Simulation summary

Crystal, Symmetry, Case, Theory, Remark, Result
AlGeP, P3m1, -, r2SCAN with HSE06 band edges, -, p type limit above valence band -0.56 eV; n type limit below conduction band -0.37 eV
wurtzite ZnO, P6_3mc, magnesium-for-zinc substitution paired with a nitrogen-for-oxygen substitution (MgZn–NO), hybrid DFT (HSE06), shallow levels aren't counted, lowest stable charge -1 e